First-principles data

r2SCAN run on Ti2Mn2RuIrSi2 (P-4m2, no. 115), 193Ir nuclear gamma resonance (NGR) spectrum finished: quadrupole splitting (Ir) = -0.04 mm/s, field gradient Vzz (Ir) = -0.28 ×10²¹ V/m², field gradient's asymmetry (Ir) = 0.00
r2SCAN run on ScAuGa5 (P4/mmm), 197Au Mössbauer spectrum finished: quadrupole splitting (Au) = 0.34 mm/s, field gradient Vzz (Au) = 3.23 ×10²¹ V/m², field gradient's asymmetry (Au) = 0.00
r2SCAN run on Pd5Au2Te (I4/mmm, no. 139), 197Au nuclear gamma resonance (NGR) spectrum finished: quadrupole splitting (Au) = 0.35 mm/s, field gradient Vzz (Au) = 3.26 ×10²¹ V/m², field gradient's asymmetry (Au) = 0.00
r2SCAN run on SrMg2Au2 (I4/mmm, no. 139), 197Au nuclear gamma resonance (NGR) spectrum finished: quadrupole splitting (Au) = -1.80 mm/s, field gradient Vzz (Au) = -17.0 ×10²¹ V/m², field gradient's asymmetry (Au) = 0.00
r2SCAN run on Ti6AuAs2 (P-62m, no. 189), 197Au nuclear gamma resonance (NGR) spectrum finished: quadrupole splitting (Au) = 2.37 mm/s, field gradient Vzz (Au) = 22.3 ×10²¹ V/m², field gradient's asymmetry (Au) = 0.00
r2SCAN run on Ag3Au4Sn (I4/mmm), 197Au Mössbauer spectrum finished: quadrupole splitting (Au) = -0.64 mm/s, field gradient Vzz (Au) = -5.37 ×10²¹ V/m², field gradient's asymmetry (Au) = 0.88
r2SCAN run on Sc2IrGe2 (C2/m, no. 12), 193Ir nuclear gamma resonance (NGR) spectrum finished: quadrupole splitting (Ir) = 3.41 mm/s, field gradient Vzz (Ir) = 21.8 ×10²¹ V/m², field gradient's asymmetry (Ir) = 0.31
r²SCAN+rVV10 run on La8Ir3PdTe4 (R-3m, no. 166), 193Ir nuclear gamma resonance (NGR) spectrum finished: quadrupole splitting (Ir) = -1.32 mm/s, field gradient Vzz (Ir) = -8.46 ×10²¹ V/m², field gradient's asymmetry (Ir) = 0.27
r²SCAN+rVV10 run on CsRb2Au3P2 (R-3m, no. 166), 197Au nuclear gamma resonance (NGR) spectrum finished: quadrupole splitting (Au) = -6.03 mm/s, field gradient Vzz (Au) = -56.8 ×10²¹ V/m², field gradient's asymmetry (Au) = 0.06
r2SCAN run on LaMgIrZn2 (Imm2, no. 44), 193Ir nuclear gamma resonance (NGR) spectrum finished: quadrupole splitting (Ir) = -4.52 mm/s, field gradient Vzz (Ir) = -29.1 ×10²¹ V/m², field gradient's asymmetry (Ir) = 0.21
r2SCAN run on Ni2IrPt2 (R-3m), 193Ir Mössbauer spectrum finished: quadrupole splitting (Ir) = 0.67 mm/s, field gradient Vzz (Ir) = 4.36 ×10²¹ V/m², field gradient's asymmetry (Ir) = 0.00
r2SCAN run on Bi3AuO7 (C222_1, no. 20), 197Au nuclear gamma resonance (NGR) spectrum finished: quadrupole splitting (Au) = 1.04 mm/s, field gradient Vzz (Au) = 9.73 ×10²¹ V/m², field gradient's asymmetry (Au) = 0.17